First-principles data

crystal & space group & method & calculated band gap E$_{g}$ [eV] & measured \\
\hline
xenotime-type ScAsO$_{4}$ & - & HSE06 hybrid DFT & 6.00 & - \\
antifluorite Rb$_{2}$Te & #225 & HSE06 hybrid DFT & 2.71 & Rb2Te (phase not stated): band gap 3.3 eV \\
trigonal SrLuOsH$_{7}$ & #156 & HSE06 hybrid DFT & 3.90 & - \\
tetragonal SrZn$_{3}$ZrN$_{4}$ & #84 & HSE06 hybrid DFT & 2.78 & - \\